Compound	Symmetry	Case	Functional	Remark	Result
CdZn3SO3	Pm, No. 6	+0.75% biaxial strain parallel to (001)	PET-OMat-S (machine-learned potential)	-	strain-induced change in total energy 0.430 meV/atom; mean biaxial stress (tension positive) 0.602 GPa
ordered TiVSi1.5Ge0.5	Pm, No. 6	-2.4% uniaxial strain parallel to [100]	MACE-MPA-0 (machine-learned potential)	-	strain-induced change in total energy 7.237 meV/atom; stress along the uniaxial loading direction (positive for tension) -6.907 GPa
MgSn5O6	P4mm, No. 99	biaxially strained by +1.5% in the (001) plane, cell otherwise fixed	CHGNet 0.3.0+D3(BJ) (machine-learned potential)	-	strain-induced change in total energy 2.607 meV/atom; mean biaxial stress (tension positive) 1.482 GPa
IrCo5	Cmmm	-3% uniaxial strain along [100], other dimensions held	GGA-PBEsol	doubtful	strain-induced change in total energy 10.87 meV/atom
HfNi4Sn	F-43m, No. 216	+1% biaxial strain parallel to (001)	PET-OMAD-S (machine-learned potential)	-	strain-induced change in total energy 1.668 meV/atom; mean biaxial stress (tension positive) 2.012 GPa
ordered Sn0.2Si0.3Ge0.5	I-4m2, No. 119	-1.2% biaxial strain parallel to (001)	GGA-PBEsol	doubtful	strain-induced change in total energy 2.752 meV/atom
TaNbW2C2N2	Pmm2	+4.5% biaxial strain in the (001) plane	MACE-MPA-0 (machine-learned potential)	-	strain-induced change in total energy 86.17 meV/atom; mean biaxial stress (tension positive) 27.04 GPa
rock-salt strontium telluride	Fm-3m, No. 225	-3.6% biaxial strain parallel to (111)	GGA-PBEsol	-	strain-induced change in total energy 17.80 meV/atom; mean biaxial stress (tension positive) -2.277 GPa
SiSn	Cm	+2% biaxial strain in the (001) plane	GGA-PBEsol	-	strain-induced change in total energy 7.020 meV/atom; mean biaxial stress (tension positive) 2.051 GPa
MoWN2	P-3m1	-2.4% uniaxial strain along [0001]	PET-OMAD-S (machine-learned potential)	-	strain-induced change in total energy 9.357 meV/atom; stress along the uniaxial loading direction (positive for tension) -12.86 GPa
MoSTe	-	two-dimensional crystal, -1% equibiaxial in-plane strain	r²SCAN	-	strain-induced change in total energy 3.068 meV/atom; mean normal membrane stress (tension positive) -1.415 N/m
h-boron nitride	-	biaxially strained by +2% in the (0001) plane, cell otherwise fixed	GFN1-xTB (tight binding)	-	strain-induced change in total energy 23.42 meV/atom; mean biaxial stress (tension positive) 19.43 GPa
Ag5In3Sb4	Pmm2, No. 25	biaxially strained by +1.6% in the (001) plane, cell otherwise fixed	MACE-MPA-0 (machine-learned potential)	-	strain-induced change in total energy 3.218 meV/atom; mean biaxial stress (tension positive) 1.255 GPa
AlZr2NbO8	I-4, No. 82	-3% uniaxial strain parallel to [001]	r²SCAN	-	strain-induced change in total energy 9.847 meV/atom; stress along the uniaxial loading direction (positive for tension) -9.818 GPa
AuCu3Sn4	P2/m, No. 10	+1.5% uniaxial strain parallel to [100]	SevenNet-l3i5 (machine-learned potential)	-	strain-induced change in total energy 1.004 meV/atom; stress along the uniaxial loading direction (positive for tension) 1.041 GPa
In2SeS	P-6m2	+1% biaxial strain in the (0001) plane	PET-MAD-S 1.6+D3(BJ) (machine-learned potential)	-	strain-induced change in total energy 1.543 meV/atom; mean biaxial stress (tension positive) 0.863 GPa
niobium phosphide (NbP)	I41md, No. 109	biaxially strained by -3% in the (001) plane, cell otherwise fixed	r²SCAN	-	strain-induced change in total energy 48.88 meV/atom; mean biaxial stress (tension positive) -17.06 GPa
TaNbW2S8	Pmm2	+4.5% biaxial strain in the (010) plane, other dimensions held	PBE+D3(BJ)	-	strain-induced change in total energy 57.11 meV/atom; mean biaxial stress (tension positive) 10.49 GPa
NbOI2	C2	-3% uniaxial strain along [001]	PBE+D3(BJ)	-	strain-induced change in total energy 6.922 meV/atom; stress along the uniaxial loading direction (positive for tension) -2.809 GPa
CoPt2NiSi4	Pm, No. 6	biaxially strained by +1.5% in the (001) plane, cell otherwise fixed	MACE-MPA-0 (machine-learned potential)	-	strain-induced change in total energy 7.129 meV/atom; mean biaxial stress (tension positive) 5.385 GPa
WSTe	P-6m2, No. 187	+2.4% uniaxial strain parallel to [11-20]	optB88-vdW	doubtful: it includes the strain energy of another functional's geometry	strain-induced change in total energy -6.563 meV/atom
ZnSc2O4	Fd-3m, No. 227	+1% biaxial strain parallel to (001)	PET-OMAD-S (machine-learned potential)	-	strain-induced change in total energy 1.650 meV/atom; mean biaxial stress (tension positive) 2.228 GPa
PbSnO2	P4mm, No. 99	+3.6% biaxial strain parallel to (001)	DFT-LDA	-	strain-induced change in total energy 20.51 meV/atom; mean biaxial stress (tension positive) 5.048 GPa
α-lithium gallate	-	-1.5% uniaxial strain parallel to [0001]	GGA-PBEsol	-	strain-induced change in total energy 1.480 meV/atom; stress along the uniaxial loading direction (positive for tension) -3.107 GPa
TlSe-type InGaSe2	I4/mcm	-4.5% biaxial strain in the (100) plane, other dimensions held	r²SCAN	-	strain-induced change in total energy 32.00 meV/atom; mean biaxial stress (tension positive) -4.729 GPa
ordered Ga0.75Al0.25As	P3m1, No. 156	[0001] axis strained by +1.5%, remaining dimensions unchanged	GFN1-xTB (tight binding)	-	strain-induced change in total energy 1.852 meV/atom; stress along the uniaxial loading direction (positive for tension) 1.658 GPa
T′-praseodymium cuprate	-	biaxially strained by +2.4% in the (001) plane, cell otherwise fixed	PET-OMat-S (machine-learned potential)	-	strain-induced change in total energy 17.44 meV/atom; mean biaxial stress (tension positive) 7.755 GPa
AlBN2	P3m1, No. 156	biaxially strained by -3% in the (0001) plane, cell otherwise fixed	GGA-PBEsol	-	strain-induced change in total energy 31.11 meV/atom; mean biaxial stress (tension positive) -21.35 GPa
GeSbSe	Pnna, No. 52	biaxially strained by +1.5% in the (001) plane, cell otherwise fixed	PET-OMAD-S+D3(BJ) (machine-learned potential)	-	strain-induced change in total energy 3.359 meV/atom; mean biaxial stress (tension positive) 1.294 GPa
zinc sulfide (ZnS)	R3m, No. 160	+3% [11-20]/[0001] shear strain	PET-MAD-S 1.6 (machine-learned potential)	-	strain-induced change in total energy 1.573 meV/atom; tangential stress 0.865 GPa
PdAgCu2	P4/mmm, No. 123	+1.5% biaxial strain parallel to (001)	SevenNet-0 (machine-learned potential)	-	strain-induced change in total energy 1.102 meV/atom; mean biaxial stress (tension positive) 0.769 GPa
Zr2Al	I4/mcm	+1% biaxial strain in the (001) plane, other dimensions held	EAM (force field)	doubtful: it relaxed to a cell whose proportions differ from the given one's by over 8%	strain-induced change in total energy 2.639 meV/atom; mean biaxial stress (tension positive) 1.944 GPa